DFT results

beta-MoGe2, -0.5% biaxial strain in the (001) plane
functional: CHGNet 0.3.0 (machine-learned potential)
remark: without LO-TO splitting
highest-frequency Γ mode without LO–TO splitting: 167 1/cm

tetragonal BaAl2ZrO6 (I-42m)
functional: MACE-MPA-0+D3(BJ) (machine-learned potential)
remark: without LO-TO splitting
highest-frequency Γ mode without LO–TO splitting: 686 1/cm

CsYV2O6 (P4/mmm)
functional: PBE
ΔHf: -2.42 eV atom⁻¹

orthorhombic Nb2WMo (Pmm2), -1% biaxial strain in the (001) plane
functional: PBEsol
mean density of states in a window of roughly ±0.2 eV centred on EF: 0.591 states/eV per atom

TaNb2AsO10 (Pm), at 2.5 GPa
functional: RPBE
me*: 0.99 m₀

trigonal Sn7Si9 (P3m1)
functional: PBE
ΔHf: 0.20 eV atom⁻¹

hexagonal Gd2O2S (P-3m1), on the lattice of Nd2O2S
functional: PBEsol
mean nearest-neighbour (NN) spacing: 2.437 Å
average distance from the Gd site to its 4 nearest neighbors: 2.319 Å

cubic Zn2Pb (Fd-3m)
functional: PBE
mean atomic volume: 21.1 Å^3/atom